Computed values

1. CrPd14Te in P4/mmm, neutral Pd vacancy (site 2 of 5), 32-atom cell: r²SCAN density of states within about 0.4 eV of the Fermi level 1.169 states/eV per atom, spin polarisation near the Fermi level 22.87 %, largest spin moment on one atom 3.560 μB
2. VIr3 in No. 221, Cu atom occupying an Ir lattice site, 1 in 24: HSE density of states within about 0.4 eV of the Fermi level 0.410 states/eV per atom
3. Mg2Pd8Zn in No. 123: optPBE-vdW density of states within about 0.4 eV of the Fermi level 0.732 states/eV per atom
4. IrCo2Ga in No. 216, Au atom occupying a Co lattice site (next to 4 Co and 4 Ir), 1 in 16: optPBE-vdW density of states within about 0.4 eV of the Fermi level 1.058 states/eV per atom, spin polarisation near the Fermi level -57.94 %, net spin moment of the cell 23.07 μB, largest spin moment on one atom 1.633 μB
5. Zr6FeGa2 in No. 189, neutral N interstitial defect, 27-atom cell: r2SCAN-L density of states within about 0.4 eV of the Fermi level 0.976 states/eV per atom
6. Au3Ag7 in No. 2, In atom occupying an Au lattice site (next to 10 Ag and 2 Au), 1 in 9: GAM density of states within about 0.4 eV of the Fermi level 0.256 states/eV per atom
7. Au7Bi in No. 225, Sb atom occupying a Bi lattice site, 1 in 4: r²SCAN density of states within about 0.4 eV of the Fermi level 0.308 states/eV per atom
8. Sr2Au4ZnSi3 in No. 21, Al atom occupying a Si lattice site (5-fold site), 1 in 9: r²SCAN density of states within about 0.4 eV of the Fermi level 0.369 states/eV per atom
9. Ca2ZrPd9 in P4/mmm, neutral Ca vacancy, 24-atom cell: GGA-PBEsol density of states within about 0.4 eV of the Fermi level 0.798 states/eV per atom
10. MoRu2Si in P4/mmm: GGA-PBEsol density of states within about 0.4 eV of the Fermi level 0.613 states/eV per atom
11. Ta2NbWS8 in No. 25, neutral W-on-Ta antisite defect (site 1 of 2), 24-atom cell: HISS density of states within about 0.4 eV of the Fermi level 0.333 states/eV per atom
12. Co2Ni5Pt3Cu6 in No. 1: HSE density of states within about 0.4 eV of the Fermi level 0.260 states/eV per atom, spin polarisation near the Fermi level -14.77 %, largest spin moment on one atom 2.286 μB